Calculated properties

Q: What does DFT-r2SCAN give for a defect pair of Hf-site Sc and Hf-site Y (ScHf–YHf) in monoclinic HfO2 [P2_1/c] (lowest-energy configuration for each charge state) (remark: the pair may not be bound; not checked against measurements)?
A: The lowest principal elastic dipole moment at charge -2 and E_F = E_v (positive sign: defect expands the lattice) is 7.1 eV, the second-largest principal value of the elastic dipole tensor P_ij at q = -2 with the Fermi level at the valence band edge (positive sign for expansion) is 9.0 eV and the maximum principal elastic dipole, charge -2, E_F − E_VBM = 0 (positive for expansion) is 17.5 eV.

Task: estimate the DFT-HSE06 result for a defect pair of Ga-site Sn and an interstitial H atom (Sn(Ga)–H(i)) in wurtzite GaN [P6_3mc] (lowest-energy configuration for each charge state) (remark: the pair may not be bound; not checked against measurements).
Answer: lowest principal elastic dipole moment at charge +2 and E_F = E_v (positive sign: defect expands the lattice) 10.8 eV, second-largest principal value of the elastic dipole tensor P_ij at q = +2 with the Fermi level at the valence band edge (positive sign for expansion) 13.7 eV and maximum principal elastic dipole, charge +2, E_F − E_VBM = 0 (positive for expansion) 17.7 eV

Q: What does DFT-HSE06 give for a defect pair of Al-site Hf and Al-site Zn (HfAl–ZnAl) in sapphire (Al2O3) (lowest-energy configuration for each charge state) (remark: the supercell may bias an open shell's anisotropy; not checked against measurements)?
A: The lowest principal elastic dipole moment at charge +1 and E_F = E_v (positive sign: defect expands the lattice) is 20.2 eV, the second-largest principal value of the elastic dipole tensor P_ij at q = +1 with the Fermi level at the valence band edge (positive sign for expansion) is 24.8 eV and the maximum principal elastic dipole, charge +1, E_F − E_VBM = 0 (positive for expansion) is 26.9 eV.

Q: What does DFT-r2SCAN give for a defect pair of O-site C and O-site Cl (CO–ClO) in monoclinic ZrO2 [P2_1/c] (lowest-energy configuration for each charge state) (remark: the supercell may bias an open shell's anisotropy; unreliable, as a carrier is only weakly bound; not checked against measurements)?
A: The lowest principal elastic dipole moment at charge -2 and E_F = E_v (positive sign: defect expands the lattice) is 6.1 eV, the second-largest principal value of the elastic dipole tensor P_ij at q = -2 with the Fermi level at the valence band edge (positive sign for expansion) is 16.7 eV and the maximum principal elastic dipole, charge -2, E_F − E_VBM = 0 (positive for expansion) is 27.7 eV.

Task: estimate the DFT-HSE06 result for Ti on Si's site next to interstitial F in 4H-SiC [P63mc] (in its lowest form at each charge) (remark: not checked against measurements).
Answer: lowest principal elastic dipole moment at charge +1 and E_F = E_v (positive sign: defect expands the lattice) 18.9 eV, second-largest principal value of the elastic dipole tensor P_ij at q = +1 with the Fermi level at the valence band edge (positive sign for expansion) 18.9 eV and maximum principal elastic dipole, charge +1, E_F − E_VBM = 0 (positive for expansion) 27.0 eV